When rhombohedral TiBaO3 (at 4 GPa) is calculated with revPBE, the enthalpy relative to the Pm-3m phase is -9.83 meV atom⁻¹.